LaTeCl in P4/nmm, calculated at 300 K / r2SCAN+rVV10 / frequency below which phonons contribute 50% of κ_L: 66 1/cm / frequency below which phonons contribute 90% of κ_L: 173 1/cm
AlGeTe3 in P-31m, at 600 K / r2SCAN+rVV10 / frequency below which phonons contribute 50% of κ_L: 37 1/cm / frequency below which phonons contribute 90% of κ_L: 72 1/cm
Ba2HBr2F in P-4m2, calculated at 600 K / r2SCAN+rVV10 / frequency below which phonons contribute 50% of κ_L: 54 1/cm / frequency below which phonons contribute 90% of κ_L: 97 1/cm
CdCl2-type cobalt chloride, calculated at 600 K / r2SCAN+U+rVV10 / frequency below which phonons contribute 50% of κ_L: 63 1/cm / frequency below which phonons contribute 90% of κ_L: 139 1/cm
LiSmP4O12 in C2/c, at 300 K / r2SCAN / frequency below which phonons contribute 50% of κ_L: 52 1/cm / frequency below which phonons contribute 90% of κ_L: 157 1/cm
ZnRh2Se4 in Fd-3m, calculated at 600 K / r2SCAN / frequency below which phonons contribute 50% of κ_L: 46 1/cm / frequency below which phonons contribute 90% of κ_L: 119 1/cm
Tb2OS2 in P21/c, calculated at 600 K / r2SCAN / frequency below which phonons contribute 50% of κ_L: 44 1/cm / frequency below which phonons contribute 90% of κ_L: 137 1/cm
lithium orthogermanate in Cmcm, calculated at 300 K / r2SCAN / frequency below which phonons contribute 50% of κ_L: 85 1/cm / frequency below which phonons contribute 90% of κ_L: 238 1/cm
gallium(III) sulfide in Cmc21, calculated at 300 K / r2SCAN+rVV10 / frequency below which phonons contribute 50% of κ_L: 41 1/cm / frequency below which phonons contribute 90% of κ_L: 126 1/cm
orthorhombic perovskite strontium stannate in Pnma, calculated at 600 K / r2SCAN / frequency below which phonons contribute 50% of κ_L: 68 1/cm / frequency below which phonons contribute 90% of κ_L: 391 1/cm
Na4BeAlSi4O12Cl in I-4, calculated at 300 K / r2SCAN / frequency below which phonons contribute 50% of κ_L: 50 1/cm / frequency below which phonons contribute 90% of κ_L: 296 1/cm
Mo9Se11 in P63/m, calculated at 600 K / r2SCAN / frequency below which phonons contribute 50% of κ_L: 26 1/cm / frequency below which phonons contribute 90% of κ_L: 47 1/cm
Ag2CdO4 in I41/a, calculated at 300 K / r2SCAN / frequency below which phonons contribute 50% of κ_L: 57 1/cm / frequency below which phonons contribute 90% of κ_L: 164 1/cm
cesium hexachloroselenate in Fm-3m, calculated at 300 K / r2SCAN+rVV10 / frequency below which phonons contribute 50% of κ_L: 36 1/cm / frequency below which phonons contribute 90% of κ_L: 264 1/cm
YZn3N3 in P63/mmc, calculated at 300 K / r2SCAN / frequency below which phonons contribute 50% of κ_L: 106 1/cm / frequency below which phonons contribute 90% of κ_L: 223 1/cm
HZO in P21/c, calculated at 600 K / r2SCAN / frequency below which phonons contribute 50% of κ_L: 77 1/cm / frequency below which phonons contribute 90% of κ_L: 264 1/cm